| Compound | Symmetry | Functional | Enthalpy of formation [eV/atom] |
|---|---|---|---|
| Hf5Nb3 | Pmmn | r2SCAN | 0.06 |
| Cs15Bi(PO4)4Se4 | P1 | r2SCAN | -2.03 |